Computed values

Compound; Space group; System; Theory; Remark; Hf-177 isotropic HFCC [MHz]; ¹⁷⁷Hf anisotropic hyperfine parameter b (A∥ = a + 2b) [MHz]
monoclinic HfO2; P21/c; W on Hf's site next to interstitial H, charge +1, spin 1, about C1 symmetry, nucleus: Hf with 7 O at 2.03 to 2.27 Å, 3.45 Å from the atom with the most spin; PBEsol on HSE06 geometries; "hardly checked against measurements for such a metal; the isotropic part lacks core polarization"; 7.12; 0.27